{"formula": "the aqueous cleavage of the In-N bond of InCl2(H2O)-NH2 (a cluster model of InN) by OH⁻", "case": "3 further explicit waters, etchant at 1 mol/L, hydrolysis", "xc": "ωB97M-V/SMD//B3LYP-D4", "remark": "this method missed its lab check; includes the metal's uptake of water; the metal may hold too few waters", "ΔE_elec of the product complex vs. separated reactants [kJ/mol]": -93.4}